Calculated properties

According to B3LYP-D4/C-PCM with 12 explicit outer waters, aqueous [Ti(C2O4)2(H2O)3] (pentagonal bipyramidal, singlet, ligand bound by 4 carboxyl O; ligand, in any protonation state: oxalate) has a ⟨r(Ti–O_carboxyl)⟩ of 2.020 Å, a Ti–water bond distance (avg.) of 2.055 Å, a number of solute–outer water hydrogen bonds with the solute as donor of 5 and a total number of HBs accepted from the outer solvating waters of 5.